HSE06@PBE run on BiSbTe3 [P2/m], sheet, 1 layer finished: ionization potential (IP) = 5.25 eV
DFT-r2SCAN run on TiMg2GeO6 [R3, No. 146], Si on the Ge site, 1 out of 4 finished: substitution energy E_sub = -2.96 eV
WC run on FeNaAs [P4/nmm, No. 129], (100) facet, d_slab = 3.9 Å (remark: doubtful) finished: surface energy σ = 1.14 J/m²
DFT-PBEsol run on VNiTe4 [P2_1/m, No. 11], (010) facet, d_slab = 7.2 Å finished: ionization potential (IP) = 4.68 eV
PBE+D3 run on Al3P2As [P3m1, No. 156] (remark: doubtful: it includes the strain energy of another functional's geometry) finished: E_form = -0.59 eV per atom
PET-OMat-S (machine-learned potential) run on WTaSe2Te2 [P3m1], Bi substituting for Se (next to 3 W), 1 in 8 (remark: doubtful: it includes the strain energy of another functional's geometry) finished: substitution energy E_sub = 1.92 eV
DFT-PBE run on Ni2CoSi6 [P-3m1, No. 164], (11-20) facet, d_slab = 7.6 Å finished: DOS near EF (about ±0.2 eV) = 0.285 states/eV per atom
rev-vdW-DF2 run on ordered Hf0.5Ti1.5N [Amm2, No. 38], (010) facet, d_slab = 10.4 Å finished: DOS near EF (about ±0.2 eV) = 0.761 states/eV per atom